DFT results

compound; system; theory; remark; log10 of the backward rate constant in s⁻¹ (300 °C, per site at unit coverages); log10 of the reaction probability per collision from the gas (300 °C, if the layer doesn't block it)
surface reaction Si3H8* → SiH3SiH2SiH2* + H* on NiSi (111), Ni/Si-terminated, carrying 1.9 EtCp per nm² beforehand; simulation cell of 1.54 nm² in the surface plane; harmonic transition-state theory on RPBE//rev-vdW-DF2; a lower path, on which other bonds change too, may exist; -5.3; -17.7